According to ωB97M-V//ωB97X-D3(BJ), the gas-phase dissociative electron attachment e⁻ + TeH(NEt2) → Te(NEt2)⁻ + H (remark: not checked against measurements) has a thermodynamic threshold (T = 0 K) of 0.83 eV.

At the hybrid DFT (HSE06) level, a missing O atom near the interface of SiO2 on a relaxed Si0.75Ge0.25(001) substrate (d = 0.0 Å from interface 1 into a-SiO2, local coordination 2 × Si) (remark: one site in one model) shows a net spin polarization N↑ − N↓ in charge state 0 of 0.00 μB and a minimum silicon–silicon separation across the vacancy in the 0 charge state of 2.42 Å.

At the DFT-PBEsol level, the band of the Si-O stretch of O bonded to Hf and Si (mixed with the Hf-O stretch of O bonded to Hf and Si; one mode per cell) at the reacting site before the step O-HfCl3* + HCOOH → O-HfCl2(O2CH)* + HCl (earlier: HfCl4 binds at O-H and loses Cl as HCl) on hydroxylated (101) face of α-cristobalite SiO2 with 4.9 OH nm⁻² present as single silanols (1.6 nm² surface cell) (remark: such values missed their lab check in r2SCAN+rVV10) shows a harmonic frequency of 1010 1/cm.

According to harmonic transition-state theory on optB88-vdW//rev-vdW-DF2, *RuH2(PF3)4 → *RuH(PF3)4 + *H on the Al/Ru-terminated RuAl(110) facet (remark: the same calculation in rev-vdW-DF2 missed its lab check on barriers; an earlier saddle may be higher; further bonds break past the saddle) has a log10 of the reverse reaction rate per site in s⁻¹ at unit coverages and 300 °C of -1.9 and a log₁₀ of the surface reaction probability per collision from the gas phase at 300 °C of 0.0.

At the BEEF-vdW on rev-vdW-DF2 geometries level, an ordered monolayer of the phosphonic acid C8H19O3P (R-PO(OH)2 → RPO3H* + H*, R = octyl, H* on a surface anion) on α-Al2O3 (surface orientation (1-102), no adsorbates) (2.74 molecules/nm², 2 per cell) (remark: not checked against measurements; protons moved, so the layer isn't quite the equation's product) shows a ΔE_rxn per molecule (vs uncoated surface + gas, negative if favourable) of -4.01 eV.

According to hybrid DFT (HSE06), a Si dangling bond backed by two O and one Si near the SiO2/Si(110) interface (1.4 Å into the amorphous SiO2 from interface 1, total charge 0, reaction: Si-H + HCl → Si-Cl + H2) (remark: one path at one site in one model; not checked against measurements) has a forward activation energy of 1.34 eV.

At the HSE06 on r2SCAN geometries level, an O atom (bonded to 4 In; 2.47 Å from the defect) at interstitial H (charge +1; as a hydroxyl; nearest metals In at 2.4 Å, Zn at 2.5 Å, In at 2.6 Å, In at 2.7 Å and In at 3.0 Å) in amorphous multicomponent oxide with In, Ga and Zn cations in a mole ratio of 5:1:6 (remark: such values missed their lab check; a learned potential made the glass) shows a ¹⁷O quadrupolar coupling constant C_Q of 2.91 MHz.

At the PBEsol on r2SCAN+rVV10 geometries level, a free-standing Hf0.5Zr0.5O2 slab (parent phase: monoclinic P21/c, orientation: (-111), cation layers: 6) (Hf and Zr in alternate planes, bare, doped with 1 Y for Hf and 1 interstitial H per 44 Å² cell, dopants in the second cation layer) (remark: the same calculation in r2SCAN+rVV10 missed its lab check) shows an energy of segregation from the film centre (negative if exothermic) of 0.012 eV per Y.